The B_O defect in Sc6Y2O [Fm-3m] (1 in every 4 substituted) was studied in r2SCAN meta-GGA, where its unit-cell edge length a equals 9.498 Å, its average distance from the dopant site to its 6 nearest neighbors equals 2.432 Å and its volume change per atom equals 0.637 %.